First-principles data

Calculations on Zn5S4Se [Imm2] with r2SCAN yield a hole effective mass m_h* harmonically averaged over directions of 0.424 m_e.
With LDA, we obtain for Cd3ZnTe4 [Cm] ((001) in-plane biaxial strain of -1.5%) a hole effective mass m_h* harmonically averaged over directions of 0.186 m_e, an energy relative to the unstrained structure of 2.735 meV/atom and a mean in-plane normal stress in the tension-positive convention of -0.926 GPa.
With PBE, we obtain for InGaAlP3 [Cm] (at p = 2 GPa) a hole effective mass m_h* harmonically averaged over directions of 0.262 m_e.
Calculations on W2SSe3 [P3m1] ((0001) in-plane biaxial strain of -2.4%) with rev-vdW-DF2 (remark: doubtful) yield a hole effective mass m_h* harmonically averaged over directions of 1.046 m_e.
With r2SCAN, we obtain for Ga5Al3S8 [P3m1] (in the Ga5Al3Se8 lattice) a hole effective mass m_h* harmonically averaged over directions of 1.462 m_e.
Calculations on an ultrathin sheet of WSSe (uniaxial strain ε_xx = +4%, x ∥ shortest lattice vector) with vdW-DF-C09 (remark: doubtful) yield a hole effective mass m_h* harmonically averaged over directions of 2.264 m_e.
With PBE+D3(BJ), we obtain for InTe [P-6m2] (remark: doubtful: the gap is so narrow that the bands may be inverted) a hole effective mass m_h* harmonically averaged over directions of 0.073 m_e. Measurements on InTe (tetragonal, I4/mcm) find a hole mass of 0.26 m_e.
With r2SCAN+D3(BJ), we obtain for β-germanium(IV) bromide (at p = 2 GPa) (remark: doubtful) a hole effective mass m_h* harmonically averaged over directions of 1.083 m_e.
With GLLB-SC, we obtain for GeSiO4 [Cmmm] (+0.8% uniaxial strain along [100]) a hole effective mass m_h* harmonically averaged over directions of 1.175 m_e.
With r2SCAN+rVV10, we obtain for Ba3ZrTi2O9 [Pmm2] (remark: doubtful) a hole effective mass m_h* harmonically averaged over directions of 1.374 m_e.
With PBE, we obtain for Ga2AlN3 [P3m1] ((0001) in-plane biaxial strain of +3%) a hole effective mass m_h* harmonically averaged over directions of 0.437 m_e, an energy relative to the unstrained structure of 25.44 meV/atom and a mean in-plane normal stress in the tension-positive convention of 11.52 GPa.
With LDA, we obtain for Mo4SeTe7 [P3m1] (uniaxial strain ε = -0.5% along [1-100]) a hole effective mass m_h* harmonically averaged over directions of 1.260 m_e, an energy relative to the unstrained structure of 0.249 meV/atom and an axial stress under uniaxial loading (tensile positive) of -0.663 GPa.
With PBEsol, we obtain for ScGaP2O8 [P-4] ((001) in-plane biaxial strain of -2%) (remark: doubtful) a hole effective mass m_h* harmonically averaged over directions of 5.785 m_e.
Calculations on MgAg2SiS4 [Aem2] with PBEsol (remark: doubtful) yield a hole effective mass m_h* harmonically averaged over directions of 0.734 m_e.
With PBE+D3, we obtain for InGa2AlO6 [R3] (remark: doubtful) a hole effective mass m_h* harmonically averaged over directions of 1.648 m_e.
With WC, we obtain for arsenopyrite (iron sulfarsenide) (sheared by +2.25% between the [100] and [010] axes) (remark: doubtful) a hole effective mass m_h* harmonically averaged over directions of 2.181 m_e.
Calculations on vaterite calcium carbonate (Ama2 model) ((001) biaxial strain, ε_∥ = +2%, ε_⊥ = 0) with PBE (remark: doubtful) yield a hole effective mass m_h* harmonically averaged over directions of 3.075 m_e.
Calculations on Ta3VO10 [Pm] with GLLB-SC (remark: doubtful) yield a hole effective mass m_h* harmonically averaged over directions of 3.702 m_e.
Calculations on lanthanum yttriate (LaYO3) [P-3m1] with PBEsol yield a hole effective mass m_h* harmonically averaged over directions of 8.001 m_e.
Calculations on SnTiS4 [P3m1] with PBE+D3(BJ) (remark: doubtful) yield a hole effective mass m_h* harmonically averaged over directions of 0.748 m_e.
With r2SCAN+rVV10, we obtain for half-Heusler TaFeSb [F-43m] a hole effective mass m_h* harmonically averaged over directions of 0.913 m_e, a VRH shear modulus G of 99.77 GPa, a polycrystalline Young's modulus (Hill) of 255.5 GPa, a C11 of 366.0 GPa and a C12 of 108.2 GPa.
With BLYP, we obtain for Pb2YTaF12 [C222] (remark: doubtful) a hole effective mass m_h* harmonically averaged over directions of 1.108 m_e.
Calculations on In2GaAlAs4 [Pmm2] ((100) in-plane biaxial strain of -0.8%) with PBE yield a hole effective mass m_h* harmonically averaged over directions of 0.086 m_e.
With PBEsol, we obtain for SiGe2N4 [P21/m] (+3% biaxial strain in the (010) plane) (remark: doubtful) a hole effective mass m_h* harmonically averaged over directions of 2.950 m_e.